Computed values

formula	space group	theory	result
B4 O7 V1	Cmcm, orthorhombic	r2SCAN+U	formation enthalpy -2.54 eV atom⁻¹
Si4 Ta1 W1	C2/m, monoclinic	r2SCAN	Ta-site Vzz -11.3 ×10²¹ V/m²; asymmetry parameter of the electric field gradient at Ta 0.90; absolute value of eQV_zz/h at the tantalum nucleus 862 MHz; Ta NQR frequency ν_NQR (highest line) 169 MHz; W-site Vzz -9.63 ×10²¹ V/m²; asymmetry parameter of the electric field gradient at W 0.87